[B3LYP-D4/C-PCM] third transition state in the aqueous cleavage of the Zr-N bond of ZrF3-NHZr(OH)3 (a cluster model of the oxidised surface of a nitride of Zr) by HF2⁻, 3 further explicit waters, etchant at 1 mol/L, a path on which the metal first binds the new group; at this point: Zr-N breaks: zirconium–nitrogen separation along the bond to the leaving group = 3.236 Å, abs(ν_imag) = 99 cm-1